Computed values

hcp Os (10-15)[1-210] symmetric tilt boundary by r2SCAN meta-GGA => shortest Os-Os distance 2.45 Å